Computed values

With DD-r2SCANH, we obtain for KMgCl3 (Pnma) a smallest vertical gap relative to the band gap Eg, both from DD-r2SCANH of 0.00 eV.
With DD-r2SCANH with spin-orbit coupling, we obtain for the copper gallium chloride CuGaCl4 (No. 112) a smallest vertical gap relative to the band gap Eg, both from DD-r2SCANH of 0.04 eV.
With DD-r2SCANH, we obtain for brannerite-type V2MgO6 a smallest vertical gap relative to the band gap Eg, both from DD-r2SCANH of 0.01 eV.
With DD-r2SCANH with spin-orbit coupling, we obtain for ordered BeTe0.25Se0.75 (No. 160) a smallest vertical gap relative to the band gap Eg, both from DD-r2SCANH of 0.96 eV.
With DD-r2SCANH, we obtain for the lithium titanium fluoride Li2TiF6 (No. 162) a smallest vertical gap relative to the band gap Eg, both from DD-r2SCANH of 0.10 eV.
With DD-r2SCANH with spin-orbit coupling, we obtain for WRb3O4F (No. 140) a smallest vertical gap relative to the band gap Eg, both from DD-r2SCANH of 0.05 eV.
With DD-r2SCANH with spin-orbit coupling, we obtain for the copper technetium oxide CuTcO4 (No. 215) a smallest vertical gap relative to the band gap Eg, both from DD-r2SCANH of 0.07 eV.
With DD-r2SCANH with spin-orbit coupling, we obtain for arsenolite (As4O6) (Fd-3m) a smallest vertical gap relative to the band gap Eg, both from DD-r2SCANH of 0.06 eV.
With DD-r2SCANH with spin-orbit coupling, we obtain for scheelite-type TcCsO4 (No. 88) a smallest vertical gap relative to the band gap Eg, both from DD-r2SCANH of 0.04 eV.
With DD-r2SCANH with spin-orbit coupling, we obtain for NaCu3TiSe4 (P-43m) a smallest vertical gap relative to the band gap Eg, both from DD-r2SCANH of 0.42 eV.
Calculations on the magnesium aluminum oxide Mg2Al2O5 (No. 164) with DD-r2SCANH yield a smallest vertical gap relative to the band gap Eg, both from DD-r2SCANH of 0.00 eV.
With DD-r2SCANH, we obtain for VO4B (No. 143) a smallest vertical gap relative to the band gap Eg, both from DD-r2SCANH of 0.51 eV.